Computed values

formula	symmetry	system	functional	remark	result
monoclinic hafnia	-	lanthanum atom occupying a hafnium lattice site complexed with a tungsten atom occupying a hafnium lattice site	HSE06	-	binding energy (positive if they attract) (La_Hf(0) + W_Hf(+2) → La_Hf–W_Hf(+2)) 0.39 eV; binding energy (positive if they attract) (La_Hf(-1) + W_Hf(+2) → La_Hf–W_Hf(+1)) 0.73 eV; binding energy (positive if they attract) (La_Hf(-1) + W_Hf(+1) → La_Hf–W_Hf(0)) 0.42 eV; binding energy (positive if they attract) (La_Hf(-1) + W_Hf(0) → La_Hf–W_Hf(-1)) 0.16 eV; binding energy (positive if they attract) (La_Hf(-1) + W_Hf(-1) → La_Hf–W_Hf(-2)) 0.03 eV
moganite (silicon dioxide)	-	boron atom occupying a silicon lattice site, at (0.17, 0.25, 0.15), Wyckoff 8f, defect E_form minimized over allowed chemical potentials	r2SCAN with HSE06 band edges	further charges may be stable	formation energy with Fermi level in mid gap 0.71 eV
(104) Pt5Co3 surface	P4/mmm	top layer Pt5Co3, then Pt5Co3	r2SCAN	-	work function 5.19 eV
(110) ScYN2 surface	P4/mmm	top layer ScYN2, then ScYN2, from the bulk band edges	r2SCAN	-	electron affinity 2.96 eV
zinc selenite (ZnSeO3)	Pbca	(010) facet, top layer O, then ZnO, from the bulk band edges	r2SCAN	-	ionization potential 7.14 eV
(100) AlPdNi4P surface	P4/mmm	top layer half a plane of Ni2Al, then Ni2PdP	r2SCAN	-	surface energy 2.17 J/m²
GaNa3K6Sb4	P63/mmc	sodium vacancy	r2SCAN+rVV10 with HSE06 band edges	further charges may be stable	emission width at 300 K (electron capture at charge 0) 0.36 eV
nickel monoboride (NiB)	Cmcm	(111) facet, top layer B, then Ni	r2SCAN	-	tensile surface stress averaged over directions 6.0 N/m
Ca3ZrSi2O9	P21/c	La on Ca's site, site 4e at 0.12 0.17 0.09, in the growth that favours it most	r2SCAN with HSE06 band edges	-	formation energy with Fermi level at valence band top (charge +1) -3.96 eV; formation energy with Fermi level at valence band top (charge 0) 1.48 eV; formation energy with Fermi level at valence band top (charge -1) 7.18 eV; formation energy with Fermi level at valence band top (charge -2) 13.32 eV; formation energy with Fermi level at valence band top (charge -3) 19.94 eV
Zn2MgS3	Imm2	sulfur interstitial	r2SCAN with HSE06 band edges	further charges may be stable	transition level above valence band (+2/0) 0.35 eV; transition level below conduction band (+2/0) 3.34 eV; transition level above valence band (0/-2) 3.39 eV; transition level below conduction band (0/-2) 0.30 eV
M-holmium tantalate	-	titanium atom occupying a tantalum lattice site, growth conditions most conducive to defect formation	r2SCAN with HSE06 band edges	-	formation energy with Fermi level at valence band top (charge +1) 0.91 eV; formation energy with Fermi level at valence band top (charge 0) 1.52 eV; formation energy with Fermi level at valence band top (charge -1) 2.63 eV; formation energy with Fermi level at valence band top (charge -2) 7.81 eV
(0001) InGeS3 surface	P-31m	top layer 3 S, then Ge, from the bulk band edges	r2SCAN+rVV10	-	ionization potential 6.35 eV